formula  case  theory  remark  removal energy (at the easiest site found, with any ligands taken from the surface) [eV]
Si(100) slab with F surface coverage of 8.5 atoms per square nanometre, built from the bare p(2×2) surface with buckled dimers  removal of one surface atom as SiF4(g), 1.18 nm² cell  RPBE//r2SCAN+rVV10  not checked against measurements; a rebuilt layer, which a real surface needn't reach; an upper bound  2.33
initially bare Al(110), after adsorbing 6.7 O per nm²  removal of one surface atom as AlO(g), 0.90 nm² cell  r2SCAN+rVV10  not checked against measurements; a rebuilt layer, which a real surface needn't reach; an upper bound  6.75
initially bare Si0.5Ge0.5(100), with buckled dimers (p(2×2)), after adsorbing 13.1 F per nm²  removal of one surface atom as GeF4(g), 1.23 nm² cell  RPBE//r2SCAN+rVV10  not checked against measurements; a rebuilt layer, which a real surface needn't reach; an upper bound; one random arrangement of the alloy  3.75
aminated monoclinic HfO2(001), with 3.8 bridging NH2 and 3.8 bridging OH per nm², after adsorbing 7.6 HCl per nm²  removal of one surface atom as HfCl4(g), 1.05 nm² cell  HSE06//r2SCAN+rVV10  not checked against measurements; a rebuilt layer, which a real surface needn't reach; an upper bound; the starting surface has a lower form  2.32